DFT results

* NbTaGa2Ba2O10 in P-1, no. 2: r2SCAN meta-GGA (remark: doubtful: the cells may differ in a second way, such as a distortion that only some of them made, so their differences needn't come from the stated change) E_mix (ref. BaGaTaO5 and BaGaNbO5, both C2/c) -0.805 meV per atom